At the r²SCAN level, K2SbB3O8 (P21/c) shows a B–O nearest-neighbor distance of 1.36 angstrom, a Sb–O nearest-neighbor distance of 1.94 angstrom and a K–O nearest-neighbor distance of 2.62 angstrom.
At the r²SCAN level, Cu4Mo5O17 (P-1) shows an electron DOS effective mass of 5.6 m0, an effective density of states for electrons at T = 300 K of 3.3e+20 cm^-3, an energy of the next conduction band above the lowest one of 0.01 eV, a valence-band hole effective mass of 7.0 m0, a valence-band density-of-states effective mass of 5.3 m0 and a valence band effective density of states Nv at 300 K of 3.1e+20 cm^-3.
At the r2SCAN+U level, FeAsO2Cl (P2_1/m) shows an elastic constant C44 of 33.4 GPa, an elastic constant C55 of 39.8 GPa, an elastic constant C66 of 17.9 GPa, an elastic constant C15 of -6.2 GPa, an elastic constant C25 of -19.7 GPa and an elastic constant C35 of 4.7 GPa.
At the r²SCAN level, ScZrFeRu (F-43m) shows a spectral position of the reflectivity minimum of 480 nm and a dip reflectance of 46 %.